Computed values

* Ga2In4Se5S in No. 156, at 8 GPa: MS-B86bl theoretical band gap 0.94 eV
* Sr3Zn4Si2 in C2/m: SCAN theoretical band gap 0.00 eV